crystal, symmetry, method, remark, enthalpy of mixing ΔH_mix from the Fm3̄m end members Fr₂BaSrF₆ and Cs₂BaSrF₆ [meV/atom]
SrBaCsFrF₆, No. 216, PET-MAD-S 1.6 (machine-learned potential), doubtful: the cell and its end members may not have kept one structure, -5.282